First-principles data

Ti10SiGe in C2/m by r2SCAN → heat of formation -0.28 eV/atom
InBiS2 in C2/m by r2SCAN → heat of formation -0.56 eV/atom
LaSeS in Cm by MACE-MPA-0+D3(BJ) (machine-learned potential) → heat of formation -1.84 eV/atom
LaCu2 in I4_1/amd by LDA (remark: doubtful: it includes the strain energy of another functional's geometry) → heat of formation -0.12 eV/atom
Mg2Cd2S3Se in Amm2 by rSCAN → heat of formation -1.19 eV/atom
YZn2Al2 in I4/mmm by r2SCAN → heat of formation -0.47 eV/atom
NiAgCu2In2 in P3m1 by r2SCAN → heat of formation 0.01 eV/atom
Hf2BC3 in Imm2 by PBEsol → heat of formation -0.19 eV/atom
Ba2GeNAs in P2_1/m by PBEsol → heat of formation -0.79 eV/atom
Ca3WN3 in P6_3/m by PBEsol → heat of formation -0.94 eV/atom
SrMnTeO6 in P312 by HSE06 → heat of formation -1.83 eV/atom
HfNbN2 in Pbcm by r2SCAN → heat of formation -1.57 eV/atom
ordered Hf0.6Ti0.4Se2 in C2/m by r2SCAN+D3(BJ) → heat of formation -1.44 eV/atom
Sr3SeTeS in C2/m by r2SCAN → heat of formation -2.25 eV/atom
CaIn2Ge2 in P-3m1 by r2SCAN+D3(BJ)-ATM (remark: doubtful: it includes the strain energy of another functional's geometry) → heat of formation -0.38 eV/atom
Ni3V2O8 in Cmce by SOGGA11 (remark: doubtful: it includes the strain energy of another functional's geometry) → heat of formation -1.24 eV/atom
AgCuAl4 in P3m1 by SevenNet-l3i5 (machine-learned potential) → heat of formation -0.01 eV/atom
CaMgAg5 in I-4m2 by r2SCAN → heat of formation -0.20 eV/atom
Mg4Hf3ZrRh4Ga4 in P-43m by PBEsol → heat of formation -0.54 eV/atom
Sc2IrPt in P4/mmm by HSE06 (remark: doubtful: it includes the strain energy of another functional's geometry) → heat of formation -1.29 eV/atom
Al2SiO5 in Cmcm by r2SCAN+D4 (remark: doubtful: it includes the strain energy of another functional's geometry) → heat of formation -3.15 eV/atom [experimental value: Al2SiO5 (phase not stated): formation enthalpy -2590.3 kJ/mol (298 K)]
FeCo2Pt in I-4m2 by r2SCAN → heat of formation -0.15 eV/atom
W4ReS9Te in Cm by mBEEF (remark: doubtful: it includes the strain energy of another functional's geometry) → heat of formation -0.55 eV/atom
Hf2VPt in P4/mmm by PBEsol → heat of formation -0.51 eV/atom